formula	system	theory	remark	result
amorphous oxide of In and Zn in the atomic ratio 1:5	Zn atom (bonded to 4 O; 3.22 Å from the defect) at an O vacancy (charge +2; the missing O was bonded to 4 Zn; nearest metals Zn at 1.9 Å, Zn at 2.0 Å, Zn at 2.1 Å, Zn at 2.5 Å and Zn at 2.9 Å)	r²SCAN	such values missed their lab check; a learned potential made the glass	zinc-67 quadrupolar coupling C_Q -16.4 MHz; electric field gradient asymmetry parameter 0.55
hydroxylated monoclinic HfO2(-111) (2.3 terminal OH and 2.3 bridging OH per nm²) with adsorbed InCl3	molecular adsorption, coverage 0.76 nm⁻²	rev-vdW-DF2//r²SCAN+rVV10	not checked against measurements; counts from the monomer, though the vapour can be largely dimers	binding energy to the surface (negative if bound) -2.30 eV